Relaxed structures from a DFT study of these cases:
- the reaction [C3H3N2]* + Ru(tmm)(CO)3 → [C3H3N2]Ru(tmm)(CO)2* + CO (Ru(tmm)(CO)3 = tricarbonyl(trimethylenemethane)ruthenium) at a full inhibitor layer of imidazole (bound by imidazole → C3H3N2* + ½ H2; 3.9 per nm²) on bare TiN(100)
- the reaction Ru(tmm)(CO)3 → Ru(tmm)(CO)2* + CO* (Ru(tmm)(CO)3 = tricarbonyl(trimethylenemethane)ruthenium) at a full inhibitor layer of imidazole (bound by imidazole → C3H3N2* + ½ H2; 3.9 per nm²) on bare TiN(100)
- tricarbonyl(trimethylenemethane)ruthenium adsorbed on a full inhibitor layer of imidazole (bound by imidazole → C3H3N2* + ½ H2; 3.9 per nm²), less one molecule per cell, on bare TiN(100)
- the reaction Ru(tmm)(CO)3 → Ru(tmm)(CO)2* + CO* (Ru(tmm)(CO)3 = tricarbonyl(trimethylenemethane)ruthenium) at a full inhibitor layer of imidazole (bound by imidazole → C3H3N2* + ½ H2; 3.9 per nm²), less one molecule per cell, on bare TiN(100)
- the reaction [C3H3N2]* + Ru(tmm)(CO)3 → [C3H3N2]Ru(tmm)(CO)2* + CO (Ru(tmm)(CO)3 = tricarbonyl(trimethylenemethane)ruthenium) at a full inhibitor layer of imidazole (bound by imidazole → C3H3N2* + ½ H2; 3.9 per nm²), less one molecule per cell, on bare TiN(100)

They can include metastable forms and reference structures, such as a clean host or a free molecule. Learned potentials proposed many of the starting structures, and made any amorphous part.

A slab (C28H27N94O3RuTi80), relaxed in r2SCAN+rVV10 with the first 80 atoms held:
233
Lattice="13.3585 0 0 0 13.3585 0 0 0 27.5" pbc="T T F"
N 0 0 6
N 6.679 0 6
Ti 4.676 0.668 6
Ti 11.355 0.668 6
N 2.672 1.336 6
N 9.351 1.336 6
Ti 0.668 2.004 6
Ti 7.347 2.004 6
N 5.343 2.672 6
N 12.023 2.672 6
Ti 3.34 3.34 6
Ti 10.019 3.34 6
N 1.336 4.008 6
N 8.015 4.008 6
Ti 6.011 4.676 6
Ti 12.691 4.676 6
N 4.008 5.343 6
N 10.687 5.343 6
Ti 2.004 6.011 6
Ti 8.683 6.011 6
N 0 6.679 6
N 6.679 6.679 6
Ti 4.676 7.347 6
Ti 11.355 7.347 6
N 2.672 8.015 6
N 9.351 8.015 6
Ti 0.668 8.683 6
Ti 7.347 8.683 6
N 5.343 9.351 6
N 12.023 9.351 6
Ti 3.34 10.019 6
Ti 10.019 10.019 6
N 1.336 10.687 6
N 8.015 10.687 6
Ti 6.011 11.355 6
Ti 12.691 11.355 6
N 4.008 12.023 6
N 10.687 12.023 6
Ti 2.004 12.691 6
Ti 8.683 12.691 6
Ti 0 0 8.112
Ti 6.679 0 8.112
N 4.676 0.668 8.112
N 11.355 0.668 8.112
Ti 2.672 1.336 8.112
Ti 9.351 1.336 8.112
N 0.668 2.004 8.112
N 7.347 2.004 8.112
Ti 5.343 2.672 8.112
Ti 12.023 2.672 8.112
N 3.34 3.34 8.112
N 10.019 3.34 8.112
Ti 1.336 4.008 8.112
Ti 8.015 4.008 8.112
N 6.011 4.676 8.112
N 12.691 4.676 8.112
Ti 4.008 5.343 8.112
Ti 10.687 5.343 8.112
N 2.004 6.011 8.112
N 8.683 6.011 8.112
Ti 0 6.679 8.112
Ti 6.679 6.679 8.112
N 4.676 7.347 8.112
N 11.355 7.347 8.112
Ti 2.672 8.015 8.112
Ti 9.351 8.015 8.112
N 0.668 8.683 8.112
N 7.347 8.683 8.112
Ti 5.343 9.351 8.112
Ti 12.023 9.351 8.112
N 3.34 10.019 8.112
N 10.019 10.019 8.112
Ti 1.336 10.687 8.112
Ti 8.015 10.687 8.112
N 6.011 11.355 8.112
N 12.691 11.355 8.112
Ti 4.008 12.023 8.112
Ti 10.687 12.023 8.112
N 2.004 12.691 8.112
N 8.683 12.691 8.112
Ti 4.678 0.65 10.231
Ti 11.365 0.655 10.241
N 2.673 1.332 10.223
N 9.35 1.346 10.221
Ti 0.66 1.999 10.184
Ti 7.314 2 10.234
N 12.018 2.67 10.242
Ti 3.357 3.333 10.23
Ti 10.03 3.366 10.225
N 8.011 4.005 10.249
Ti 6.009 4.692 10.216
Ti 12.685 4.673 10.23
Ti 2.013 6.012 10.245
Ti 8.681 6.013 10.229
N 0.001 6.676 10.247
Ti 11.339 7.32 10.238
Ti 0.692 8.676 10.225
Ti 7.343 8.674 10.214
N 12.024 9.347 10.249
Ti 3.345 10.02 10.245
Ti 10.017 10.032 10.239
N 1.335 10.686 10.246
N 8.01 10.686 10.247
Ti 5.999 11.372 10.245
Ti 12.686 11.372 10.239
Ti 2.016 12.681 10.235
Ti 8.688 12.686 10.179
N 6.679 0.001 10.265
N 5.341 2.67 10.256
N 1.34 4.008 10.27
N 4.007 5.34 10.26
N 10.685 5.343 10.25
N 6.675 6.684 10.262
Ti 4.66 7.345 10.256
N 2.675 8.014 10.267
N 9.349 8.02 10.256
N 5.344 9.352 10.26
N 4.008 12.019 10.262
N 10.693 12.023 10.269
N 0.005 13.353 10.275
N 8.678 12.677 12.15
Ti 2.665 1.32 12.225
Ti 9.358 1.342 12.217
N 0.647 2.008 12.154
Ti 13.357 6.664 12.248
Ti 12.007 9.356 12.237
Ti 1.339 10.7 12.248
N 11.35 0.671 12.343
N 7.352 2.007 12.336
Ti 12.033 2.666 12.287
N 3.327 3.317 12.312
Ti 7.996 4.003 12.256
N 6.028 4.705 12.291
N 12.701 4.677 12.317
Ti 4.018 5.333 12.289
N 8.676 6 12.305
Ti 9.334 8.017 12.288
N 0.646 8.685 12.309
N 7.358 8.733 12.26
Ti 5.355 9.344 12.279
Ti 8.037 10.71 12.29
N 6.021 11.352 12.328
N 2.005 12.69 12.337
Ti 0.007 0.009 12.387
Ti 6.705 0.024 12.353
N 4.681 0.668 12.354
Ti 5.323 2.647 12.42
N 10.012 3.325 12.358
Ti 1.349 3.974 12.358
Ti 10.688 5.333 12.439
N 1.997 5.977 12.368
Ti 6.682 6.669 12.43
N 4.671 7.34 12.382
N 11.356 7.357 12.363
Ti 2.642 8.005 12.442
N 3.339 10.021 12.36
N 10.026 10.013 12.365
N 12.692 11.361 12.405
Ti 10.693 12.053 12.378
Ti 4.02 12.021 12.493
N 7.008 7.152 14.427
C 9.034 0.184 14.537
H 9.431 1.205 14.511
H 2.473 1.33 14.543
C 1.445 1.711 14.549
N 5.298 3.018 14.467
N 10.751 5.313 14.486
N 2.283 8.029 14.529
N 4.104 12.023 14.533
N 0.383 0.882 14.601
N 1.163 3.029 14.62
H 9.128 6.845 14.644
N 9.845 12.465 14.595
N 7.715 13.292 14.624
H 3.462 4.114 14.709
H 0.725 9.527 14.699
C 12.686 1.745 14.812
C 13.161 3.048 14.828
C 8.273 7.484 14.837
C 8.964 11.428 14.815
C 7.669 11.935 14.831
H 9.461 3.66 14.933
C 4.532 4.077 14.887
H 4.652 0.692 15.045
H 11.7 1.368 15.036
H 7.303 2.505 15.008
H 12.644 3.97 15.047
H 12.102 6.923 15.001
H 5.134 8.041 14.97
C 6.209 8.081 15.038
H 3.753 9.948 14.958
H 9.296 10.423 15.037
H 6.733 11.436 15.028
C 6.517 3.241 15.074
C 1.382 8.836 15.202
C 10.134 4.414 15.316
C 11.513 6.084 15.346
H 3.66 6.569 15.341
C 4.06 10.91 15.338
C 4.477 13.043 15.389
C 2.891 7.313 15.501
N 5.169 4.921 15.686
N 8.315 8.52 15.672
C 6.424 4.405 15.811
C 7.016 8.902 15.807
H 7.178 4.879 16.422
C 1.492 8.586 16.54
H 6.708 9.697 16.469
N 10.433 4.558 16.589
C 11.313 5.612 16.621
N 4.371 11.147 16.596
C 4.632 12.494 16.637
N 2.449 7.623 16.719
H 0.953 9.019 17.364
H 11.755 5.963 17.54
H 4.919 12.988 17.553
O 2.625 3.943 17.85
C 2.817 5.047 18.102
O 6.148 6.727 18.052
C 5.008 6.772 18.142
Ru 3.118 6.838 18.574
O 0.073 6.869 18.961
C 1.19 7.069 19.361
H 2.866 9.673 19.415
H 4.577 9.034 19.558
C 3.517 8.846 19.668
C 3.053 7.831 20.517
C 3.791 6.64 20.716
H 4.873 6.675 20.743
C 1.545 7.723 20.695
H 1.041 8.685 20.807
H 3.342 5.848 21.301
H 1.258 7.072 21.524

A slab (C21H21N94Ti80), relaxed in r2SCAN+rVV10 with the first 80 atoms held:
216
Lattice="13.3585 0 0 0 13.3585 0 0 0 25" pbc="T T F"
N 0 0 6
N 6.679 0 6
Ti 4.676 0.668 6
Ti 11.355 0.668 6
N 2.672 1.336 6
N 9.351 1.336 6
Ti 0.668 2.004 6
Ti 7.347 2.004 6
N 5.343 2.672 6
N 12.023 2.672 6
Ti 3.34 3.34 6
Ti 10.019 3.34 6
N 1.336 4.008 6
N 8.015 4.008 6
Ti 6.011 4.676 6
Ti 12.691 4.676 6
N 4.008 5.343 6
N 10.687 5.343 6
Ti 2.004 6.011 6
Ti 8.683 6.011 6
N 0 6.679 6
N 6.679 6.679 6
Ti 4.676 7.347 6
Ti 11.355 7.347 6
N 2.672 8.015 6
N 9.351 8.015 6
Ti 0.668 8.683 6
Ti 7.347 8.683 6
N 5.343 9.351 6
N 12.023 9.351 6
Ti 3.34 10.019 6
Ti 10.019 10.019 6
N 1.336 10.687 6
N 8.015 10.687 6
Ti 6.011 11.355 6
Ti 12.691 11.355 6
N 4.008 12.023 6
N 10.687 12.023 6
Ti 2.004 12.691 6
Ti 8.683 12.691 6
Ti 0 0 8.112
Ti 6.679 0 8.112
N 4.676 0.668 8.112
N 11.355 0.668 8.112
Ti 2.672 1.336 8.112
Ti 9.351 1.336 8.112
N 0.668 2.004 8.112
N 7.347 2.004 8.112
Ti 5.343 2.672 8.112
Ti 12.023 2.672 8.112
N 3.34 3.34 8.112
N 10.019 3.34 8.112
Ti 1.336 4.008 8.112
Ti 8.015 4.008 8.112
N 6.011 4.676 8.112
N 12.691 4.676 8.112
Ti 4.008 5.343 8.112
Ti 10.687 5.343 8.112
N 2.004 6.011 8.112
N 8.683 6.011 8.112
Ti 0 6.679 8.112
Ti 6.679 6.679 8.112
N 4.676 7.347 8.112
N 11.355 7.347 8.112
Ti 2.672 8.015 8.112
Ti 9.351 8.015 8.112
N 0.668 8.683 8.112
N 7.347 8.683 8.112
Ti 5.343 9.351 8.112
Ti 12.023 9.351 8.112
N 3.34 10.019 8.112
N 10.019 10.019 8.112
Ti 1.336 10.687 8.112
Ti 8.015 10.687 8.112
N 6.011 11.355 8.112
N 12.691 11.355 8.112
Ti 4.008 12.023 8.112
Ti 10.687 12.023 8.112
N 2.004 12.691 8.112
N 8.683 12.691 8.112
Ti 11.363 0.649 10.24
Ti 4.672 0.657 10.228
N 2.67 1.331 10.222
N 9.348 1.343 10.228
Ti 0.66 2.002 10.184
Ti 7.317 2.005 10.235
N 12.019 2.668 10.24
Ti 3.356 3.34 10.228
Ti 10.034 3.363 10.219
N 8.012 4.005 10.246
Ti 6.004 4.692 10.217
Ti 12.683 4.677 10.233
Ti 8.68 6.013 10.228
Ti 4.675 7.34 10.244
Ti 11.34 7.319 10.249
Ti 0.68 8.685 10.204
Ti 7.351 8.674 10.215
Ti 3.339 10.025 10.249
Ti 10.023 10.03 10.241
Ti 6.003 11.369 10.239
Ti 12.693 11.365 10.247
Ti 2.012 12.672 10.238
Ti 8.691 12.684 10.181
N 6.677 0.003 10.258
N 5.34 2.673 10.258
N 1.337 4.012 10.269
N 4.005 5.343 10.266
N 10.684 5.342 10.255
Ti 2.013 6.015 10.26
N 0.001 6.678 10.251
N 6.678 6.683 10.261
N 2.679 8.016 10.28
N 9.352 8.019 10.259
N 12.019 9.345 10.259
N 5.345 9.352 10.257
N 1.334 10.684 10.255
N 8.014 10.686 10.25
N 4.01 12.022 10.26
N 10.695 12.02 10.268
N 0.006 13.351 10.275
Ti 2.666 1.322 12.223
Ti 9.349 1.329 12.229
N 0.645 2.005 12.155
Ti 8 3.998 12.248
N 0.634 8.682 12.206
N 8.665 12.686 12.167
Ti 6.692 0.024 12.304
N 4.677 0.679 12.342
N 11.354 0.669 12.338
Ti 12.031 2.66 12.281
N 3.316 3.317 12.295
N 10.013 3.314 12.325
N 6.033 4.703 12.288
N 12.696 4.679 12.329
Ti 4.012 5.339 12.315
N 8.675 5.995 12.293
Ti 0.002 6.68 12.266
Ti 9.331 8.015 12.3
N 7.354 8.731 12.269
Ti 5.371 9.349 12.27
Ti 12.009 9.344 12.271
N 3.366 10.026 12.345
Ti 1.322 10.677 12.312
Ti 8.039 10.721 12.293
N 6.036 11.354 12.324
Ti 0.02 0.006 12.379
N 7.345 2.01 12.353
Ti 5.317 2.659 12.43
Ti 1.34 3.98 12.35
N 2.005 5.995 12.399
Ti 6.684 6.659 12.434
N 4.671 7.349 12.376
N 11.349 7.341 12.382
Ti 2.679 8.026 12.413
N 10.028 10.009 12.36
N 12.684 11.363 12.394
Ti 10.71 12.047 12.398
N 2.009 12.684 12.357
Ti 10.687 5.325 12.457
Ti 4.021 12.022 12.469
N 7.026 7.06 14.433
H 9.719 1.164 14.547
H 2.485 1.408 14.537
N 5.158 3.096 14.459
N 10.569 5.141 14.497
N 2.032 8.483 14.496
N 4.23 12.062 14.518
N 9.981 12.391 14.519
C 9.25 0.177 14.582
N 0.413 0.892 14.625
C 1.447 1.753 14.552
N 1.125 3.063 14.607
H 3.344 4.255 14.606
H 9.168 6.91 14.569
C 1.572 9.782 14.684
H 2.244 10.631 14.724
N 7.942 0.021 14.816
C 12.693 1.724 14.832
C 13.122 3.042 14.822
H 9.293 3.421 14.76
C 4.406 4.198 14.82
H 0.991 6.645 14.831
C 8.281 7.498 14.78
C 0.947 7.732 14.803
C 9.045 11.416 14.794
H 4.485 0.798 14.994
H 12.569 3.946 15.028
H 4.294 9.961 14.97
H 9.312 10.382 14.964
C 7.806 12.025 14.967
H 11.722 1.321 15.066
H 7.096 2.5 15.128
H 5.113 7.752 15.094
C 6.182 7.908 15.099
N 13.205 8.419 15.135
C 0.244 9.717 15.083
C 6.328 3.26 15.159
C 9.9 4.178 15.23
H 11.778 6.783 15.208
H 6.862 11.581 15.244
C 4.434 10.973 15.325
C 4.484 13.139 15.35
H 12.943 10.529 15.36
C 11.21 5.896 15.452
N 8.276 8.53 15.617
N 5.013 5.002 15.682
C 6.958 8.8 15.823
C 6.227 4.428 15.894
H 6.621 9.575 16.496
C 10.177 4.394 16.556
H 6.958 4.871 16.554
N 4.772 11.27 16.562
C 4.801 12.641 16.588
N 11.007 5.474 16.685
H 9.832 3.839 17.416
H 5.058 13.185 17.484

A slab (C28H27N94O3RuTi80), relaxed in r2SCAN+rVV10 with the first 80 atoms held:
233
Lattice="13.3585 0 0 0 13.3585 0 0 0 27.5" pbc="T T F"
N 0 0 6
N 6.679 0 6
Ti 4.676 0.668 6
Ti 11.355 0.668 6
N 2.672 1.336 6
N 9.351 1.336 6
Ti 0.668 2.004 6
Ti 7.347 2.004 6
N 5.343 2.672 6
N 12.023 2.672 6
Ti 3.34 3.34 6
Ti 10.019 3.34 6
N 1.336 4.008 6
N 8.015 4.008 6
Ti 6.011 4.676 6
Ti 12.691 4.676 6
N 4.008 5.343 6
N 10.687 5.343 6
Ti 2.004 6.011 6
Ti 8.683 6.011 6
N 0 6.679 6
N 6.679 6.679 6
Ti 4.676 7.347 6
Ti 11.355 7.347 6
N 2.672 8.015 6
N 9.351 8.015 6
Ti 0.668 8.683 6
Ti 7.347 8.683 6
N 5.343 9.351 6
N 12.023 9.351 6
Ti 3.34 10.019 6
Ti 10.019 10.019 6
N 1.336 10.687 6
N 8.015 10.687 6
Ti 6.011 11.355 6
Ti 12.691 11.355 6
N 4.008 12.023 6
N 10.687 12.023 6
Ti 2.004 12.691 6
Ti 8.683 12.691 6
Ti 0 0 8.112
Ti 6.679 0 8.112
N 4.676 0.668 8.112
N 11.355 0.668 8.112
Ti 2.672 1.336 8.112
Ti 9.351 1.336 8.112
N 0.668 2.004 8.112
N 7.347 2.004 8.112
Ti 5.343 2.672 8.112
Ti 12.023 2.672 8.112
N 3.34 3.34 8.112
N 10.019 3.34 8.112
Ti 1.336 4.008 8.112
Ti 8.015 4.008 8.112
N 6.011 4.676 8.112
N 12.691 4.676 8.112
Ti 4.008 5.343 8.112
Ti 10.687 5.343 8.112
N 2.004 6.011 8.112
N 8.683 6.011 8.112
Ti 0 6.679 8.112
Ti 6.679 6.679 8.112
N 4.676 7.347 8.112
N 11.355 7.347 8.112
Ti 2.672 8.015 8.112
Ti 9.351 8.015 8.112
N 0.668 8.683 8.112
N 7.347 8.683 8.112
Ti 5.343 9.351 8.112
Ti 12.023 9.351 8.112
N 3.34 10.019 8.112
N 10.019 10.019 8.112
Ti 1.336 10.687 8.112
Ti 8.015 10.687 8.112
N 6.011 11.355 8.112
N 12.691 11.355 8.112
Ti 4.008 12.023 8.112
Ti 10.687 12.023 8.112
N 2.004 12.691 8.112
N 8.683 12.691 8.112
N 6.679 0.002 10.247
Ti 11.379 0.643 10.245
Ti 4.669 0.658 10.225
N 2.669 1.336 10.243
Ti 0.652 1.978 10.221
Ti 7.308 2.018 10.243
N 12.019 2.667 10.246
Ti 3.378 3.327 10.219
Ti 10.021 3.343 10.211
N 1.339 4.007 10.24
Ti 6.023 4.693 10.234
Ti 12.671 4.685 10.224
N 4.01 5.343 10.242
Ti 2.017 6.041 10.218
Ti 8.683 6.011 10.235
N -0.001 6.682 10.246
Ti 4.672 7.352 10.228
Ti 11.345 7.351 10.236
N 9.352 8.018 10.239
Ti 0.668 8.686 10.241
Ti 7.351 8.66 10.233
N 5.348 9.352 10.245
N 12.03 9.353 10.245
Ti 3.339 10.014 10.233
N 1.333 10.688 10.246
N 8.016 10.681 10.25
Ti 5.994 11.363 10.225
Ti 12.682 11.368 10.245
Ti 2.005 12.689 10.233
Ti 8.697 12.681 10.192
N 9.348 1.335 10.253
N 5.345 2.675 10.259
N 8.016 4.005 10.258
N 10.681 5.345 10.253
N 6.678 6.68 10.257
N 2.672 8.022 10.251
Ti 10.044 10.02 10.25
N 4.003 12.021 10.253
N 10.689 12.018 10.267
N 0.006 13.354 10.263
Ti 2.669 1.335 12.241
Ti 1.332 4.011 12.212
Ti 4.008 5.348 12.24
Ti 0.011 6.681 12.246
Ti 5.347 9.356 12.248
Ti 1.346 10.688 12.245
N 8.653 12.702 12.206
Ti 6.671 0.006 12.256
N 4.67 0.658 12.32
Ti 9.333 1.313 12.26
N 0.673 2.028 12.341
Ti 12.01 2.673 12.259
N 3.323 3.346 12.31
N 10.004 3.3 12.264
Ti 8.034 4.001 12.285
N 6.015 4.688 12.342
N 12.705 4.681 12.345
N 8.675 6.008 12.302
N 4.661 7.353 12.305
Ti 9.332 7.996 12.289
N 0.676 8.682 12.335
N 7.344 8.693 12.341
Ti 12.016 9.342 12.35
N 3.346 10.025 12.323
N 10.018 10.004 12.324
Ti 8.034 10.715 12.288
N 6.033 11.354 12.307
N 12.692 11.362 12.342
N 2.016 12.69 12.327
N 11.362 0.67 12.371
N 7.343 2.002 12.382
Ti 10.726 5.354 12.389
N 2.006 5.997 12.355
N 11.364 7.334 12.351
Ti 10.706 12.017 12.408
Ti 0.008 0.014 12.518
Ti 5.325 2.677 12.481
Ti 6.663 6.684 12.497
Ti 2.655 7.998 12.482
Ti 4.021 12.019 12.478
N 0.22 0.002 14.532
N 5.044 2.725 14.492
N 10.58 4.904 14.454
N 6.524 6.806 14.506
O 9.319 7.843 14.46
N 2.566 8.053 14.51
N 4.202 11.895 14.494
N 10.006 12.055 14.464
C 12.173 9.608 14.638
H 3.085 3.603 14.735
H 12.331 3.686 14.734
H 4.597 9.785 14.736
H 8.972 10.179 14.734
C 8.899 11.256 14.707
H 10.201 0.81 14.777
H 8.54 5.453 14.849
H 1.629 9.985 14.769
H 1.881 12.012 14.757
C 9.555 13.299 14.768
C 11.259 3.797 14.871
C 9.302 4.696 14.93
H 6.764 8.917 14.899
H 6.168 4.76 15.082
C 7.858 12.068 15.138
N 8.279 0.005 15.155
H 4.001 0.561 15.21
H 6.863 1.826 15.212
C 3.97 3.213 15.215
H 3.559 6.271 15.235
C 2.102 9.134 15.232
C 4.626 10.777 15.171
C 1.084 12.552 15.24
H 12.035 1.313 15.297
C 6.54 7.941 15.299
C 10.147 8.049 15.259
C 6.25 5.788 15.401
C 4.294 12.907 15.433
C 12.813 0.601 15.51
C 5.941 2.33 15.46
C 3.102 7.225 15.471
H 6.876 11.777 15.48
N 10.528 2.928 15.56
C 9.287 3.489 15.606
H 12.552 6.01 15.555
O 12.54 10.212 15.558
H 0.558 7.217 15.927
H 8.472 3.027 16.14
C 12.938 6.817 16.165
N 4.971 11.002 16.417
N 4.135 3.156 16.515
Ru 11.406 8.417 16.533
C 2.397 8.923 16.549
N 0.905 12.584 16.539
N 6.136 6.191 16.644
C 6.302 7.553 16.591
C 4.751 12.349 16.597
C 13.238 0.118 16.722
C 5.375 2.604 16.683
N 3.015 7.706 16.691
H 10.647 5.807 17.045
H 2.243 9.596 17.379
C 12.469 6.917 17.509
H 6.213 8.176 17.467
C 10.272 9.623 17.529
H 4.927 12.83 17.545
H 12.873 0.372 17.705
H 5.787 2.433 17.666
C 11.07 6.599 17.651
H 0.471 8.508 18.055
O 9.583 10.294 18.139
C 12.866 8.058 18.251
H 10.587 6.768 18.606
H 12.423 8.232 19.223

A slab (C28H27N94O3RuTi80), relaxed in r2SCAN+rVV10 with the first 80 atoms held:
233
Lattice="13.3585 0 0 0 13.3585 0 0 0 27.5" pbc="T T F"
N 0 0 6
N 6.679 0 6
Ti 4.676 0.668 6
Ti 11.355 0.668 6
N 2.672 1.336 6
N 9.351 1.336 6
Ti 0.668 2.004 6
Ti 7.347 2.004 6
N 5.343 2.672 6
N 12.023 2.672 6
Ti 3.34 3.34 6
Ti 10.019 3.34 6
N 1.336 4.008 6
N 8.015 4.008 6
Ti 6.011 4.676 6
Ti 12.691 4.676 6
N 4.008 5.343 6
N 10.687 5.343 6
Ti 2.004 6.011 6
Ti 8.683 6.011 6
N 0 6.679 6
N 6.679 6.679 6
Ti 4.676 7.347 6
Ti 11.355 7.347 6
N 2.672 8.015 6
N 9.351 8.015 6
Ti 0.668 8.683 6
Ti 7.347 8.683 6
N 5.343 9.351 6
N 12.023 9.351 6
Ti 3.34 10.019 6
Ti 10.019 10.019 6
N 1.336 10.687 6
N 8.015 10.687 6
Ti 6.011 11.355 6
Ti 12.691 11.355 6
N 4.008 12.023 6
N 10.687 12.023 6
Ti 2.004 12.691 6
Ti 8.683 12.691 6
Ti 0 0 8.112
Ti 6.679 0 8.112
N 4.676 0.668 8.112
N 11.355 0.668 8.112
Ti 2.672 1.336 8.112
Ti 9.351 1.336 8.112
N 0.668 2.004 8.112
N 7.347 2.004 8.112
Ti 5.343 2.672 8.112
Ti 12.023 2.672 8.112
N 3.34 3.34 8.112
N 10.019 3.34 8.112
Ti 1.336 4.008 8.112
Ti 8.015 4.008 8.112
N 6.011 4.676 8.112
N 12.691 4.676 8.112
Ti 4.008 5.343 8.112
Ti 10.687 5.343 8.112
N 2.004 6.011 8.112
N 8.683 6.011 8.112
Ti 0 6.679 8.112
Ti 6.679 6.679 8.112
N 4.676 7.347 8.112
N 11.355 7.347 8.112
Ti 2.672 8.015 8.112
Ti 9.351 8.015 8.112
N 0.668 8.683 8.112
N 7.347 8.683 8.112
Ti 5.343 9.351 8.112
Ti 12.023 9.351 8.112
N 3.34 10.019 8.112
N 10.019 10.019 8.112
Ti 1.336 10.687 8.112
Ti 8.015 10.687 8.112
N 6.011 11.355 8.112
N 12.691 11.355 8.112
Ti 4.008 12.023 8.112
Ti 10.687 12.023 8.112
N 2.004 12.691 8.112
N 8.683 12.691 8.112
Ti 11.367 0.649 10.239
Ti 4.678 0.655 10.235
N 2.672 1.331 10.226
N 9.35 1.343 10.221
Ti 0.66 2 10.186
Ti 7.313 1.999 10.241
N 12.02 2.668 10.24
Ti 3.358 3.333 10.235
Ti 10.035 3.364 10.216
N 8.013 4.002 10.244
Ti 6.007 4.689 10.216
Ti 12.684 4.675 10.234
Ti 8.679 6.014 10.226
N -0.001 6.678 10.248
Ti 4.675 7.344 10.237
Ti 11.343 7.317 10.248
Ti 0.678 8.686 10.2
Ti 7.347 8.674 10.216
Ti 10.021 10.029 10.242
N 8.012 10.683 10.247
Ti 6.004 11.374 10.245
Ti 12.695 11.365 10.247
Ti 2.012 12.677 10.244
Ti 8.685 12.683 10.178
N 6.678 0.002 10.269
N 5.341 2.672 10.256
N 1.34 4.011 10.272
N 4.002 5.343 10.257
N 10.685 5.342 10.253
Ti 2.005 6.018 10.256
N 6.677 6.682 10.255
N 2.677 8.019 10.277
N 9.352 8.018 10.258
N 12.017 9.346 10.261
N 5.344 9.354 10.259
Ti 3.338 10.028 10.252
N 1.335 10.686 10.256
N 4.01 12.023 10.265
N 10.694 12.019 10.269
N 0.006 13.351 10.275
N 8.679 12.674 12.148
Ti 2.667 1.326 12.228
Ti 9.356 1.333 12.213
N 0.647 2.009 12.155
Ti 8.006 4.001 12.243
N 0.631 8.689 12.193
N 4.684 0.679 12.345
N 11.347 0.666 12.34
Ti 12.032 2.661 12.285
N 3.327 3.327 12.33
N 10.015 3.318 12.321
Ti 1.347 3.981 12.349
N 6.023 4.703 12.288
N 12.697 4.679 12.333
Ti 4.001 5.344 12.276
N 8.672 5.998 12.296
Ti 0.002 6.678 12.267
Ti 9.332 8.009 12.287
N 7.353 8.721 12.283
Ti 5.364 9.343 12.272
Ti 12.008 9.342 12.276
Ti 1.323 10.68 12.314
Ti 8.036 10.708 12.293
N 6.029 11.35 12.324
Ti 0.01 0.004 12.397
Ti 6.707 0.029 12.361
N 7.356 2.012 12.36
Ti 5.327 2.67 12.424
N 2.003 5.997 12.396
Ti 6.679 6.653 12.429
N 4.663 7.345 12.361
N 11.348 7.34 12.376
Ti 2.67 8.021 12.408
N 3.365 10.026 12.353
N 10.027 10.004 12.362
N 12.683 11.365 12.392
Ti 10.698 12.046 12.386
N 2.008 12.686 12.358
Ti 10.693 5.323 12.459
Ti 4.026 12.022 12.485
N 6.921 6.986 14.445
C 9.07 0.114 14.54
H 9.466 1.135 14.517
H 2.414 1.27 14.539
N 5.29 3.075 14.477
N 10.585 5.145 14.496
N 1.978 8.452 14.48
N 4.215 12.099 14.532
N 0.323 0.837 14.581
C 1.392 1.662 14.551
N 1.121 2.976 14.644
N 9.884 12.394 14.574
N 7.754 13.223 14.636
H 9.353 3.396 14.679
H 9.058 6.845 14.657
C 0.848 7.755 14.745
C 1.587 9.769 14.685
C 12.631 1.707 14.8
C 13.116 3.005 14.841
H 3.365 3.987 14.819
H 0.832 6.668 14.768
H 2.299 10.58 14.752
C 9.002 11.354 14.794
C 7.711 11.861 14.829
H 4.465 0.85 14.938
C 8.158 7.409 14.866
H 11.642 1.335 15.014
H 7.296 2.557 15.022
H 4.981 7.707 14.999
H 9.33 10.348 15.007
C 4.413 3.923 15.078
H 12.601 3.925 15.077
C 6.049 7.836 15.079
N 13.135 8.497 15.065
C 0.248 9.773 15.051
H 4.303 10.012 15.062
H 6.783 11.355 15.053
C 6.442 3.183 15.221
C 9.875 4.193 15.187
H 11.698 6.829 15.273
H 12.989 10.615 15.332
C 4.468 13.204 15.327
C 4.436 11.037 15.377
C 11.119 5.944 15.49
N 8.118 8.433 15.709
C 6.791 8.709 15.858
C 6.222 4.079 16.237
N 4.931 4.527 16.154
N 9.915 4.328 16.494
H 6.427 9.478 16.525
N 4.793 11.382 16.595
C 4.811 12.752 16.574
C 10.704 5.432 16.696
O 0.923 5.172 16.759
H 6.904 4.415 16.999
C 2.049 5.228 17.026
O 10.956 9.956 17.062
O 3.692 8.457 17.175
C 3.782 7.313 17.287
H 5.078 13.329 17.446
C 10.895 8.94 17.548
Ru 3.774 5.482 17.711
H 10.927 5.798 17.685
H 4.726 3.015 18.789
H 6.282 4.934 19.045
C 3.908 3.674 19.057
H 2.959 3.2 19.274
C 5.421 5.558 19.253
H 5.637 6.556 19.613
C 4.207 4.93 19.664
C 3.083 5.821 19.756
H 2.107 5.401 19.965
H 3.247 6.827 20.125
